Q: What does r²SCAN+rVV10 give for rocksalt PbSe(210) surface?
A: The surface formation energy is 0.45 J/m².

Task: estimate the r²SCAN+rVV10 result for the (112) facet of lanthanum silver zinc arsenide LaAgZnAs₂ (P2/m).
Answer: surface formation energy 0.76 J/m²